Simulation summary

- Cs2SnCl3Br (space group I4mm): MACE-MPA-0 (machine-learned potential) formation energy -1.68 eV atom⁻¹
- Sc2Al3BN6 (space group R3), +3% biaxial strain in the (0001) plane, other dimensions held: SOGGA (remark: doubtful) harmonic mean of the directional hole effective masses 2.015 mₑ